At the rev-vdW-DF2//r²SCAN+rVV10 level, the reaction N-H* + MoO2Cl2 → N-MoOCl2(OH)* on TiN(111) capped with a complete NH layer in place of the next N layer (0.93 nm² surface unit cell) (remark: r2SCAN+rVV10 missed its lab check on barriers; crowded by its periodic images; the adsorbed molecule is an ion) shows an activation energy Ea referenced to the adsorbed state of 0.83 eV.